{"formula": "RuTa2W2", "sg": "Fmmm", "xc": "r2SCAN+D3(BJ)-ATM", "D(E) averaged from about 0.4 eV below to about 0.4 eV above E_F [states/eV per atom]": 0.661}
{"formula": "B2NP", "sg": "I-42d", "case": "at 1.5 gigapascals", "xc": "M08-SO", "calculated energy band gap [eV]": 5.8}